First-principles data

Q: What does r2SCAN give for an extra H atom in amorphous Ta50C25N25 (in one cell, at the highest saddle of the easiest endless path, with nearby atoms Ta 1.74, Ta 1.75, N 1.89, Ta 2.06 Å away) (remark: a learned potential made the glass)?
A: The Bader charge of H is -0.59 e, the rough partial volume of H is 3.1 Å³ and the largest displacement of a host atom (one of Ta) is 0.09 Å.